Simulation summary

crystal & symmetry & system & functional & mean isomer shift δ with respect to CaSnO$_{3}$ or SnO$_{2}$ [mm/s] \\
\hline
tetragonal Sn$_{5}$Na & P-42$_{1}$m, #113 & Mössbauer hyperfine parameters of 119Sn & r²SCAN & 2.25 \\
tetragonal Sn$_{2}$PtY & P4/nmm, #129 & Mössbauer hyperfine parameters of 119Sn & r²SCAN & 1.92 \\
tetragonal Sn$_{2}$AuPdSr & P4/nmm, #129 & Mössbauer hyperfine parameters of 119Sn & r²SCAN & 1.90 \\
tetragonal Sn$_{3}$RuLa & I4mm, #107 & Mössbauer hyperfine parameters of 119Sn & r²SCAN & 2.02 \\
tetragonal Sn$_{3}$Pt$_{4}$YSr$_{2}$ & P-4m2, #115 & Mössbauer hyperfine parameters of 119Sn & r²SCAN & 1.63 \\
orthorhombic Sn$_{4}$Se$_{3}$S & Pmn2$_{1}$, #31 & Mössbauer hyperfine parameters of 119Sn & r2SCAN+rVV10 & 3.62 \\
Sr2LaPd4Sn3 & P-4m2 & 119Sn Mössbauer spectrum & r²SCAN & 1.79 \\
monoclinic Sn$_{5}$Zn$_{2}$La$_{5}$ & C2/m, #12 & Mössbauer hyperfine parameters of 119Sn & r²SCAN & 1.93 \\